Computed values

| compound | space group | case | method | remark | result |
|---|---|---|---|---|---|
| the reactant complex of the gas-phase ligand exchange SiH3N(CH3)2 + Ga(CH3)3 → SiH2(CH3)(N(CH3)2) + GaH(CH3)2 | - | singlet | ωB97X-D3(BJ) | - | Si–H distance (bond broken in the reaction) 1.48 angstrom; MBO of the Si–H bond that breaks in the reaction 0.96; Ga–C distance (bond broken in the reaction) 2.00 angstrom; MBO of the Ga–C bond that breaks in the reaction 1.01; silicon–carbon distance for the bond that the reaction forms 3.35 angstrom; Si-C MBO (bond formed on reaction) 0.03 |
| NiCl2(10-14) with one added NiCl2 unit | - | reaction Ni* + Cl* + H(Me2amd)(g) → Ni(Me2amd)* + HCl(g) (Me2amd = N,N'-dimethylacetamidinate) at the added Ni atom (originally bonded to 4 Cl), 1.44 nm² cell | rev-vdW-DF2//r2SCAN+rVV10 | not checked against measurements | reaction energy for uptake of the ligand -0.76 eV |
| a-Ga-Zn-O (cation ratio Ga:Zn = 1:2) | - | Ga atom (bonded to 4 O; 2.42 Å from the defect) at interstitial H (charge +1; as a hydroxyl; nearest metals Ga at 2.4 Å, Zn at 2.4 Å, Zn at 2.5 Å, Zn at 2.9 Å and Zn at 3.0 Å) | DFT-r2SCAN | such values missed their lab check; a learned potential made the glass; includes a lasting rearrangement of the glass | C_Q(⁷¹Ga) -14.1 MHz; electric field gradient asymmetry parameter 0.67 |
| a-In-Ga-O (cation ratio In:Ga = 1:2) | - | O atom (bonded to 3 Ga; 3.51 Å from the defect) at interstitial H (charge -1; as a hydroxyl; nearest metals Ga at 2.4 Å, In at 2.6 Å, Ga at 2.7 Å, Ga at 2.8 Å and Ga at 3.1 Å) | DFT-r2SCAN | such values missed their lab check; a learned potential made the glass; metals trap two of the electrons, and in HSE06 such forms are almost never as stable as charge +1; includes a lasting rearrangement of the glass | C_Q (e²qQ/h) of ¹⁷O 5.77 MHz; electric field gradient asymmetry parameter 0.40 |
| N2 adsorbed on aminated monoclinic HfO2 (001) with surface densities of 3.8 bridging NH2 and 3.8 bridging OH per nm² | - | associative (non-dissociative) adsorption at 0.95 nm⁻² | HSE06-D3//r2SCAN+rVV10 | not checked against measurements; the surface is metastable, as it has a lower form | binding energy to the surface (negative if bound) -0.21 eV |
| rutile (TiO2) | - | Tc_Ti center, spin magnetic moments of 1 and 2 μB in charge states +2 and +1, respectively | DFT-r2SCAN | depends on the cell's size; this method missed its lab check | double donor level (+/2+) above Ev 0.92 eV; double donor level (+/2+) below Ec 1.29 eV |
| a-In–Ga–Zn–O with cation ratio In:Ga:Zn = 2:3:1 | - | In atom (bonded to 5 O; to 6 O without the defect; 2.36 Å from the defect) at an O vacancy holding one H (charge -1; as H on metal; the missing O was bonded to 2 In and 1 Ga; nearest metals In at 1.6 Å, Ga at 2.4 Å, In at 2.4 Å, Ga at 2.8 Å and Zn at 3.1 Å) | LAK on r2SCAN geometries | such values missed their lab check, which had only other elements; a learned potential made the glass; metals trap two of the electrons, and in HSE06 such forms are almost never as stable as charge +1 | ¹¹⁵In nuclear quadrupole coupling constant (C_Q) 207 MHz |
| a 2-atom Fe cluster on bare TaC(100) | - | lowest form found, unreacted with the surface | RPBE | the same calculation in r2SCAN+rVV10 missed its lab check | Eb = [n E_adatom/slab − E_cluster/slab − (n − 1) E_slab]/n 0.46 eV; energy cost of splitting off one atom as an isolated adatom 0.92 eV; per-atom energy with the bulk metal as zero 1.20 eV; E_bind per atom, free-atom reference (positive = stable) 3.07 eV |
| gaseous GeMe3(SiMe3) | - | name: trimethyl(trimethylsilyl)germane | binary-encounter-Bethe (BEB) theory on G0W0 levels//ωB97X-D3(BJ) | not checked against measurements | kiz (Maxwellian, Te = 2 eV) 7.6e-16 m³/s; kiz (Maxwellian, Te = 3 eV) 6.1e-15 m³/s; kiz (Maxwellian, Te = 5 eV) 3.9e-14 m³/s; kiz (Maxwellian, Te = 10 eV) 2e-13 m³/s |
| a single In adatom on Ru(10-10) | - | - | r2SCAN+rVV10 | this method missed its lab check on barriers; the slab's magnetism may be an artefact | hopping barrier in the direction with the second-lowest diffusion barrier 0.841 eV |
| cubic NiAl | Pm-3m, #221 | I at a vacancy trap on the Al sublattice, I coordination: 8 Ni + 6 Al | PBEsol on rescaled r2SCAN geometries | not checked against measurements; the lowest interstitial has a host atom off its site, which may take a high barrier to reach; the small cell strains the interstitial, raising its energy; the lone vacancy reconstructs, with one Ni atom moved from its own site to a site of Al | Eb of interstitial I to the vacancy (no ZPE, Eb > 0 for attraction) 6.75 eV; Eb(I–vacancy) for interstitial I (positive = bound, incl. r²SCAN ZPE) 6.75 eV |
| the reaction Hf(CH3O)(MeCp)2N* → Hf(MeCp)2N* + CH3O* on Hf/N-terminated HfN(100) | - | - | harmonic transition-state theory on r2SCAN+rVV10//rev-vdW-DF2 | the same calculation in rev-vdW-DF2 missed its lab check on barriers | base-10 logarithm of the forward reaction rate constant in s⁻¹ at 200 °C -0.4; base-10 logarithm of the forward reaction rate constant in s⁻¹ at 300 °C 2.1; base-10 logarithm of the forward reaction rate constant in s⁻¹ at 400 °C 3.8 |
| Ge(100)-p(2×2) (clean, buckled dimers) | - | Si atom (bonded to 4 O) of intact adsorbed Si(OEt)4, adsorption density 0.78 nm⁻² | PBEsol ΔSCF on r2SCAN+rVV10 geometries | its lab check passed, but had no case like this | binding energy Eb of the silicon 2p3/2 level with respect to the vacuum level of the surface without adsorbates (calibrated to one measured line) 107.59 eV |
| amorphous Ga-Zn oxide (Ga:Zn = 1:1) | - | Zn atom (bonded to 4 O at 1.85 to 2.03 Å), defect-free, quenched sample 3 | HSE06 on r2SCAN geometries | such values missed their lab check; a learned potential made the glass | electric quadrupole interaction constant C_Q(⁶⁷Zn) -26.2 MHz |
| a-In-Zn-O (cation ratio In:Zn = 5:1) | - | O atom (of a hydroxyl; neighbours In at 2.17 Å (which has 5 O), In at 2.30 Å (5 O), In at 2.36 Å (5 O); H at 0.970 Å; 0.97 Å from the defect) at two interstitial H from a split H2 (charge 0; as one H on metal and a hydroxyl; the metals nearest to either H are In at 1.8 Å, Zn at 2.3 Å, Zn at 2.4 Å, In at 2.8 Å and In at 2.8 Å) | DFT-r2SCAN | not checked against measurements; a learned potential made the glass; with the core hole its sign may differ | initial-state ΔBE(O 1s) vs. the O mean in the defect-free film 1.50 eV; ΔEB(O 1s, initial state) with respect to the same site in the defect-free cell 1.85 eV |
| 3C-SiC | - | C_Si–C_Si center, 3C polytype, charge +1, spin 1/2, about Cs symmetry, nucleus: Si with 4 C at 1.87 to 1.90 Å, 1.9 Å from the atom with the most spin, mean of 2 alike | DD-PBE0 on HSE06 geometries | the isotropic part lacks core polarization | ²⁹Si isotropic hyperfine coupling constant 29.0 MHz; ²⁹Si dipolar hyperfine coupling T (A∥ = a_iso + 2T) 0.75 MHz |